DFT results

With r2SCAN+rVV10, we obtain for Hf4BC3 (Pm-3m) a density of states within about 0.4 eV of the Fermi level of 0.247 states/eV per atom.

Calculations on La substituting for Ba in BaSrCa2Cu (P2/m) (1 in 6) with hybrid DFT (HSE06) yield a density of states within about 0.4 eV of the Fermi level of 0.876 states/eV per atom.

Calculations on In_Al in Al4Ni3Pt (I4/mmm) (1 in 16) with DFT (PBEsol) yield a density of states within about 0.4 eV of the Fermi level of 0.441 states/eV per atom.

With hybrid DFT (HSE06), we obtain for yttrium hexaboride (Pm-3m) a density of states within about 0.4 eV of the Fermi level of 0.108 states/eV per atom.

With DFT (r2SCAN), we obtain for neutral Ni_As in As2Ni4SbSr (P4/mmm) (32-atom cell) a density of states within about 0.4 eV of the Fermi level of 0.752 states/eV per atom.

Calculations on Ga_Ni (site 2 of 5) in Co2Fe4Ni9Pt (Pmmm) (11.1% Ga) with HSEsol yield a density of states within about 0.4 eV of the Fermi level of 0.229 states/eV per atom, a spin polarisation near the Fermi level of -12.12 %, a net spin moment of the cell of 23.04 μB and a largest spin moment on one atom of 3.501 μB.

With hybrid DFT (HSE06), we obtain for neutral Vac_Ag in AgAuHf (P4/nmm) (24-atom cell) a density of states within about 0.4 eV of the Fermi level of 0.356 states/eV per atom.

With DFT (PBEsol), we obtain for Se_As in AlAsIn2N2 (P3m1) (1 in 4) a density of states within about 0.4 eV of the Fermi level of 0.074 states/eV per atom.

Calculations on Cl_O (site 3 of 3) in Ba6FO5 (C2/m) (1 in 15) with HSEsol yield a density of states within about 0.4 eV of the Fermi level of 0.190 states/eV per atom.

With DFT (PBEsol), we obtain for LiNaPo2S2Se2 (F222) a density of states within about 0.4 eV of the Fermi level of 0.231 states/eV per atom and an energy of mixing from NaPoSeS and LiPoSeS in the I-4m2 structure of 3.153 meV/atom.

Calculations on CuPSr (P63/mmc) with DFT (PBEsol) yield a density of states within about 0.4 eV of the Fermi level of 0.166 states/eV per atom.

Calculations on neutral Sc_Zr in Sc2ZnZr (P4/mmm) (32-atom cell) with hybrid DFT (HSE06) yield a density of states within about 0.4 eV of the Fermi level of 0.762 states/eV per atom.

Calculations on cubic zirconium nitride with DFT (PBEsol) yield a density of states within about 0.4 eV of the Fermi level of 0.323 states/eV per atom.

Calculations on neutral C_i in Ge2NSc2Y2 (I4/mmm) (35-atom cell) with r2SCAN+SOC yield a density of states within about 0.4 eV of the Fermi level of 0.477 states/eV per atom.

With r2SCAN+rVV10, we obtain for Ag8Pd (I4/mmm) a density of states within about 0.4 eV of the Fermi level of 0.247 states/eV per atom.

Calculations on neutral Vac_In (next to 4 N) in AsIn4N2P (P3m1) (32-atom cell) with MGGAC yield a density of states within about 0.4 eV of the Fermi level of 0.299 states/eV per atom.